Simulation summary

[r²SCAN+SOC] MnCoPtNi (Pmmm): electronic density of states near the Fermi level (within about 0.2 eV) = 0.535 states/eV per atom, largest local magnetic moment (spin contribution) = 3.802 μB, highest atom-resolved orbital moment mL in absolute value = 0.067 μB
[LDA] WZnAl2 (I4/mmm): electronic density of states near the Fermi level (within about 0.2 eV) = 0.083 states/eV per atom
[r²SCAN+SOC] Ta5V (Cmmm), +2.25% biaxial strain in the (010) plane, other dimensions held: electronic density of states near the Fermi level (within about 0.2 eV) = 1.453 states/eV per atom
[HSE12s] SrHg2Mg2 (I4/mmm): electronic density of states near the Fermi level (within about 0.2 eV) = 0.497 states/eV per atom
[r²SCAN] Ge2SiC (P3m1): electronic density of states near the Fermi level (within about 0.2 eV) = 0.131 states/eV per atom
[SCAN+rVV10] Ga4PNSb2 (Amm2): electronic density of states near the Fermi level (within about 0.2 eV) = 0.296 states/eV per atom
[r²SCAN+SOC] Zr2CoSi2 (C2/m): electronic density of states near the Fermi level (within about 0.2 eV) = 0.668 states/eV per atom
[HSE06] Au5Pb (R32): electronic density of states near the Fermi level (within about 0.2 eV) = 0.238 states/eV per atom
[TM] Ti2MoPt (Fm-3m): electronic density of states near the Fermi level (within about 0.2 eV) = 0.397 states/eV per atom, avg. Fermi velocity vF = 3.306 10⁵ m/s
[r²SCAN] Sc2TiZn6 (P6/mmm): electronic density of states near the Fermi level (within about 0.2 eV) = 0.517 states/eV per atom, degree of spin polarisation around EF = 8.18 %, largest local magnetic moment (spin contribution) = 0.927 μB
[BEEF-vdW] WV3C4 (P-6m2), on the lattice of WMo3C4: electronic density of states near the Fermi level (within about 0.2 eV) = 1.056 states/eV per atom
[PBEsol] TiNb2B6 (R-3m): electronic density of states near the Fermi level (within about 0.2 eV) = 0.253 states/eV per atom, Hill shear modulus = 244.8 GPa, Young's modulus (Voigt–Reuss–Hill average) = 573.7 GPa, c11 = 646.7 GPa, c12 = 101.7 GPa, c13 = 163.3 GPa
[optB86b-vdW] CsCl-type titanium monoaluminide: electronic density of states near the Fermi level (within about 0.2 eV) = 1.161 states/eV per atom, avg. Fermi velocity vF = 2.686 10⁵ m/s
[HSE06] tricobalt nitride (P6322), -0.75% uniaxial strain along [0001]: electronic density of states near the Fermi level (within about 0.2 eV) = 0.219 states/eV per atom, degree of spin polarisation around EF = -82.91 %, largest local magnetic moment (spin contribution) = 2.145 μB
[PBEsol] LaGaAl (P63/mmc): electronic density of states near the Fermi level (within about 0.2 eV) = 0.649 states/eV per atom, Hill shear modulus = 52.05 GPa, Young's modulus (Voigt–Reuss–Hill average) = 125.0 GPa, c11 = 157.9 GPa, c12 = 39.97 GPa, c13 = 41.01 GPa
[PBEsol] Y4AsBiSb2 (Cmmm), -3.6% biaxial strain in the (001) plane, other dimensions held: electronic density of states near the Fermi level (within about 0.2 eV) = 0.165 states/eV per atom, strain energy = 39.57 meV/atom, average in-plane normal stress (+ tensile, − compressive) = -6.903 GPa